Calculated properties

According to r2SCAN, CrVF6 in R-3 has a modulus of rigidity (G) of 43 GPa and an elastic modulus (E) of 95 GPa. According to r2SCAN, orthorhombic AlGe2O6H in Pnma, #62 has a net spin moment of 0.00 μB per atom. At the r2SCAN level, orthorhombic Ir4NiLa in Ima2, #46 shows a volume per atom of 17.0 Å3/atom. According to r2SCAN, hexagonal Ru3LaB2 in P6/mmm, #191 has a modulus of rigidity (G) of 103 GPa and an elastic modulus (E) of 268 GPa. According to r²SCAN+rVV10, BaWO3Br2 in Imm2 has a crystal density of 6.01 g/cm³, an E_hull (compound itself excluded from the hull) of 186 meV atom⁻¹ and an E_coh of 5.40 eV/atom. At the r2SCAN level, Cs3CoS3 in C2/c shows an E_hull (compound itself excluded from the hull) of 6 meV atom⁻¹. At the r2SCAN level, rhombohedral Al3Co4NbGe in R3m, #160 shows a ΔH_f of -0.39 eV/atom. At the r2SCAN level, orthorhombic UB in Cmcm, #63 shows a volume per atom of 13.2 Å3/atom. At the PBE level, hexagonal Cu2Pt9Ca2B4 in P6/mmm, #191 shows a crystal density of 12.03 g/cm³, an E_hull (compound itself excluded from the hull) of 44 meV atom⁻¹, an E_coh of 5.50 eV/atom and a D(E_F) of 0.29 per eV per atom. According to r2SCAN, cubic LaKCs2Cl6 in Fm-3m, #225 has a ΔH_f of -2.48 eV/atom. According to r2SCAN, trigonal Ir2NaP2 in P3121, #152 has a net spin moment of 0.00 μB per atom. At the r2SCAN level, trigonal GaTlCs2F6 in P-3m1, #164 shows a net spin moment of 0.00 μB per atom. According to r2SCAN, TbCrO4 in I41/a (bands: r2scan) has an energy width W of the d bands nearest the Fermi level of 0.87 eV, a largest transfer integral within the frontier d-band manifold of 0.075 eV, an effective lattice dimensionality set by the strong intersite hopping amplitudes of 3 and an on-site energy spread within the frontier d manifold of 0.20 eV. At the r2SCAN level, monoclinic CuNa2F4 in P21/c, #14 shows a largest site-resolved magnetic moment of 0.77 μB, a μ_0M_s of 0.14 T and an energy change from FM to the most stable non-FM ordering of 0.0 meV per magnetic atom. At the r2SCAN level, triclinic iron(II) pyrophosphate in P-1, #2 shows a net spin moment of 0.00 μB per atom. At the r2SCAN level, triclinic BeLiH3 in P-1, #2 shows a crystal density of 0.67 g/cm³ and an E_coh of 2.73 eV/atom. According to r2SCAN, rhombohedral La6Li2As7 in R-3, #148 has a ΔH_f of -1.52 eV/atom. According to HSE06, rhombohedral potassium niobium oxide in R3m, #160 has a calculated direct band gap of 4.11 eV. At the r2SCAN level, orthorhombic Pt2Co5V in Pmmm, #47 shows a ΔH_f of -0.16 eV/atom. At the r²SCAN+D4 level, tetragonal thorium nitride chloride in P4/nmm, #129 shows a net spin moment of 0.00 μB per atom. According to r²SCAN+rVV10, tetragonal Bi4AgMn4Li3 in P-4m2, #115 has a largest site-resolved magnetic moment of 4.20 μB, a μ_0M_s of 0.00 T and an energy change from FM to the most stable non-FM ordering of -259.3 meV per magnetic atom. According to r2SCAN, orthorhombic ReCr3B2 in Fdd2, #43 has a net spin moment of 0.00 μB per atom. At the r²SCAN+U level, tetragonal W3Ag3F22 in P4/m, #83 (remark: the magnetic order is undecided) shows a largest site-resolved magnetic moment of 0.48 μB, a μ_0M_s of 0.00 T and an energy change from FM to the most stable non-FM ordering of -0.7 meV per magnetic atom. At the r²SCAN+D4 level, trigonal W2IrTe4I3 in P312, #149 shows a volume per atom of 30.0 Å3/atom.